Simulation summary

We ran r²SCAN on HSE06 geometries on Hᵢ-Sn_Si in elemental silicon (charge 0, spin 1/2, about C3v symmetry, nucleus: Si with 4 Si at 2.35 to 2.36 Å, 3.95 Å from the atom with the most spin, mean of 3 alike) (remark: this charge is never the stable one; sensitive to the k-mesh; the isotropic part lacks core polarization) and found that its isotropic ²⁹Si hyperfine coupling a is -12.0 MHz and its axial ²⁹Si hyperfine coupling b (A∥ = a + 2b) is -3.23 MHz.

When Ge_Si-B_Si in alpha-quartz silicon dioxide (charge 0, spin 1/2, about C1 symmetry, nucleus: Si with 4 O at 1.61 to 1.62 Å, 3.33 Å from the atom with the most spin) is calculated with HSE06 (remark: the isotropic part lacks core polarization), the isotropic ²⁹Si hyperfine coupling a is 0.08 MHz and the axial ²⁹Si hyperfine coupling b (A∥ = a + 2b) is -0.39 MHz.

When V_Si-V_C in 3C-carborundum (#216) (3C polytype, charge -1, spin 1/2, about Cs symmetry, nucleus: Si with 4 C at 1.88 to 1.89 Å, 4.62 Å from the atom with the most spin) is calculated with r²SCAN on HSE06 geometries (remark: the isotropic part lacks core polarization), the isotropic ²⁹Si hyperfine coupling a is -5.47 MHz and the axial ²⁹Si hyperfine coupling b (A∥ = a + 2b) is -0.95 MHz.

When Tiᵢ in β-trisilicon tetranitride (charge +1, spin 3/2, about S6 symmetry, nucleus: Si with 4 N at 1.72 to 1.76 Å, 3.47 Å from the atom with the most spin, mean of 6 alike) is calculated with HSE06 (remark: the isotropic part lacks core polarization), the isotropic ²⁹Si hyperfine coupling a is -6.43 MHz and the axial ²⁹Si hyperfine coupling b (A∥ = a + 2b) is -0.35 MHz.